{"compound": "Cu4CaP2", "space_group": "R-3m, #166", "method": "DFT-r2SCAN", "formation energy [eV/atom]": -0.48}